compound & symmetry & method & remark & total Fermi surface area, summed over both spins [Å⁻²] & ⟨vF⟩ [×10⁵ m/s] & Fermi-level DOS per atom [states/(eV atom)] \\
\hline
Ni2AuSn4 & R-3m & LAK & not checked against measurements & 21.6 & 9.53 & 0.308 \\
OsHfP & P6̄2m & r2SCAN with spin–orbit coupling & not checked against measurements; the lattice has imaginary phonons at 295 K in one or more functionals & 16.2 & 3.53 & 0.527 \\
WPt2 & Immm & LAK & not checked against measurements & 33.9 & 6.87 & 0.545 \\